Simulation summary

TaAsO5 (space group C2/c) by DFT (r2SCAN) => density 5.854 g/cm³, mean distance to the nearest neighbour 1.754 Å, lattice constant a 7.716 Å, lattice constant b 7.544 Å, lattice constant c 7.522 Å, β of the conventional cell 119.5 °
NaLiTaNbO6 (space group R3) by SevenNet-l3i5 (machine-learned potential) => bulk modulus 89 GPa